Computed values

[r2SCAN meta-GGA] wurtzite ZnO (P63mc), Mg on Zn's site next to Si on Zn's site, charge +2, Cs symmetry (remark: further local modes may be missing): average distance between the defect Si atom and 4 neighboring O atoms = 1.663 Å, average distance between the defect Mg atom and 3 neighboring O atoms = 1.947 Å, net spin magnetic moment = 0 μB